Computed values

Mn9Co2Pt (space group P-3m1)
functional: hybrid DFT (HSE06)
remark: doubtful: it includes the strain energy of another functional's geometry
mixing enthalpy with respect to Pm-3m Mn3Co and Pm-3m Mn3Pt: 404.2 meV per atom